β-WP2, neutral phosphorus vacancy (VP) (4-fold site), calculated in a cell of 36 atoms by GGA-PBE → density of states within about 0.4 eV of the Fermi level 0.316 states/eV per atom
ZrSnSSe3, ultrathin sheet by DFT-LDA → density of states within about 0.4 eV of the Fermi level 0.193 states/eV per atom
HfZr4C2N3 [Cm] by PBE+rVV10L → density of states within about 0.4 eV of the Fermi level 0.259 states/eV per atom
trigonal ordered Ge0.5Si2Sn0.5C2 [P3m1], neutral silicon vacancy (VSi) (site 3 of 4), calculated in a cell of 30 atoms by GGA-PBEsol → density of states within about 0.4 eV of the Fermi level 0.189 states/eV per atom
monoclinic NbO2 [C2/m] by DFT-LDA → density of states within about 0.4 eV of the Fermi level 0.306 states/eV per atom
orthorhombic TaB [Cmcm], neutral boron interstitial (B_i), calculated in a cell of 28 atoms by rev-vdW-DF2 → density of states within about 0.4 eV of the Fermi level 0.233 states/eV per atom
YB6 [Pm-3m], neutral N interstitial, 28-atom cell by optB88-vdW → density of states within about 0.4 eV of the Fermi level 0.152 states/eV per atom
NbO [Pm-3m] by GGA-PBE → density of states within about 0.4 eV of the Fermi level 0.390 states/eV per atom
tetragonal PtPdSi [I-4m2], gold at the palladium position (AuPd), on 1 of 8 sublattice sites by GGA-PBE → density of states within about 0.4 eV of the Fermi level 0.413 states/eV per atom
Cu3PTe4 [I-42m], Zn substituting for Cu (site 1 of 2), 1 in 12 by GGA-PBEsol → density of states within about 0.4 eV of the Fermi level 0.313 states/eV per atom
hexagonal YNi5 [P6/mmm] by rSCAN → density of states within about 0.4 eV of the Fermi level 0.874 states/eV per atom, spin polarisation near the Fermi level -49.27 %, largest spin moment on one atom 0.435 μB
Heusler MnNi2Sb [Fm-3m], Al substituting for Ni, 1 in 16 by LAK → density of states within about 0.4 eV of the Fermi level 0.417 states/eV per atom, spin polarisation near the Fermi level -14.43 %, net spin moment of the cell 34.53 μB, largest spin moment on one atom 3.912 μB
trigonal VMo3N4 [P-3m1], titanium at the vanadium position (Ti_V), on 1 of 4 sublattice sites by GGA-PBE → density of states within about 0.4 eV of the Fermi level 0.433 states/eV per atom
cubic VMn [Pm-3m], neutral manganese vacancy (Vac_Mn), calculated in a cell of 32 atoms by PW91 (remark: doubtful: the average over energy may be far from the value at the Fermi level itself, and can even change the other way) → density of states within about 0.4 eV of the Fermi level 0.526 states/eV per atom
SnSi3C2Ge2 [P3m1] by GGA-PBEsol → density of states within about 0.4 eV of the Fermi level 0.138 states/eV per atom
Co9S8 [Fm-3m] by GGA-PBEsol → density of states within about 0.4 eV of the Fermi level 0.396 states/eV per atom
rhombohedral ordered Hf0.2Zr0.8Se2 [R-3m], neutral selenium vacancy (VSe) (site 2 of 5), calculated in a cell of 45 atoms by GGA-PBEsol → density of states within about 0.4 eV of the Fermi level 0.370 states/eV per atom
MnAsO4 [Cmcm] by GGA-PBE → density of states within about 0.4 eV of the Fermi level 0.143 states/eV per atom, largest spin moment on one atom 3.642 μB
trigonal PtSeTe [P3m1], neutral platinum interstitial (Pt_i), calculated in a cell of 27 atoms by GGA-PBEsol → density of states within about 0.4 eV of the Fermi level 0.389 states/eV per atom
cubic KP2 [Fd-3m] by DFT-LDA (remark: doubtful) → density of states within about 0.4 eV of the Fermi level 0.577 states/eV per atom
trigonal Ti2NbCN2 [P3m1] by WC → density of states within about 0.4 eV of the Fermi level 0.397 states/eV per atom
rhombohedral Ti5Nb2C3N4 [R3m], oxygen at the nitrogen position (ON) (site 4 of 4), with 25% oxygen by LAK → density of states within about 0.4 eV of the Fermi level 0.350 states/eV per atom
hexagonal Ta5VN6 [P-6] by GGA-PBEsol → density of states within about 0.4 eV of the Fermi level 0.182 states/eV per atom
tetragonal AgAu [P4/mmm] by DFT-LDA → density of states within about 0.4 eV of the Fermi level 0.255 states/eV per atom, shear modulus (Hill average) 37.78 GPa, Young's modulus (Hill average) 105.4 GPa, energy of mixing from Ag and Au in the Fm-3m structure -64.15 meV/atom